Formula  Space group  System  Functional  Result
trigonal Cd2Hg2SSe3  P3m1  -  r²SCAN  lowest optical phonon at the zone centre (negative if imaginary) 18.43 cm⁻¹; mean lattice thermal conductivity at 300 K 0.817 W/(m K); lattice thermal conductivity across the c axis at 300 K 0.972 W/(m K); lattice thermal conductivity along the c axis at 300 K 0.508 W/(m K); mean lattice thermal conductivity at 300 K with a single isotope of each element 0.823 W/(m K)
TiPtS4  P-3m1  on the lattice of TiPtSe4  rVV10  lowest optical phonon at the zone centre (negative if imaginary) -105.7 cm⁻¹